Calculated properties

Task: estimate the DFT-HSE06 result for SnGeS4 (I-4, #82) (remark: doubtful: it includes the strain energy of another functional's geometry).
Answer: energy of mixing ΔE_mix (reference states: GeS2 and SnS2, both in space group I-42d) -4.647 meV/atom